formula & symmetry & system & theory & remark & result \\
\hline
ordered In$_{0.5}$Al$_{0.5}$P$_{0.5}$As$_{0.5}$ & R3m, rhombohedral & (11$\bar{2}$0) face, thickness t = 4.1 Å & PBE & - & theoretical direct gap E$_{g}$,dir 1.980 eV \\
A15 Mo$_{3}$Al & Pm$\bar{3}$n, cubic & Ru replacing Al ($\mathrm{Ru_{Al}}$), 1 of 8 replaced & PBE & - & DOS within ~0.4 eV of E$_{F}$ 0.624 states/eV per atom \\
W$_{2}$MoS$_{4}$Se$_{2}$ & - & Fe replacing W ($\mathrm{Fe_{W}}$) (next to 6 S) in a sheet, dopant: Fe, 25% & HSE03 & - & net spin magnetization integrated over the cell 2 μ_B; maximum local spin moment 2.869 μ_B \\
MgSn$_{3}$O$_{4}$ & Pmm2, orthorhombic & 2D sheet, 2-layer & revTPSS & doubtful & electron affinity (EA) 3.81 eV \\